rev-vdW-DF2 predicts that the Langmuir–Hinshelwood step cyclo[CCCCHCH(O)CH](a) + O(a) → cyclo[CCCCCH(O)CH](a) + OH(a) over Mo(110) has a C–H distance in the transition state, breaking bond of 1.61 angstrom, a H–O distance in the transition state, forming bond of 1.19 angstrom, a magnitude of the imaginary frequency at the transition state in the rigid-slab approximation of 1399 cm-1, a Bader charge on the adsorbate in the transition state (net) of -3.50 e and a ZPE difference between transition state and initial state of -0.16 eV.
rev-vdW-DF2 predicts that CH₃CH₂CH₂CH₂* dissociation to CH₃CH₂CH₂CH* + H* at the (101̄1) surface of ruthenium has a C–H distance in the transition state, breaking bond of 1.58 angstrom, a magnitude of the imaginary frequency at the transition state in the rigid-slab approximation of 824 cm-1, a Bader charge on the adsorbate in the transition state (net) of -0.35 e and a ZPE difference between transition state and initial state of -0.11 eV.
rev-vdW-DF2 predicts that the reaction Ir(MeCp)* + O* → Ir(cyclo[C(CH2)CHCHCHCH])* + OH* on Ir(111) (remark: the barrier may be too low, as DFT didn't follow the whole path) has a C–H distance in the transition state, breaking bond of 1.70 angstrom, a H–O distance in the transition state, forming bond of 1.05 angstrom, a magnitude of the imaginary frequency at the transition state in the rigid-slab approximation of 77 cm-1, a Bader charge on the adsorbate in the transition state (net) of -0.30 e and a ZPE difference between transition state and initial state of -0.11 eV.
rev-vdW-DF2 gives the reaction Rh(acac)(cod)* → Rh(CH3C(O)CHC(CH2)O)(cod)* + H* on Rh(111) precovered with 2.5 CH3 per nm² (1.57 nm² cell, acac: acetylacetonate, cod: 1,5-cyclooctadiene) (remark: the search may have missed a lower arrangement of the layer) a C–H distance in the transition state, breaking bond of 1.41 angstrom, a magnitude of the imaginary frequency at the transition state in the rigid-slab approximation of 708 cm-1, a Bader charge on the adsorbate in the transition state (net) of -0.31 e and a ZPE difference between transition state and initial state of -0.15 eV.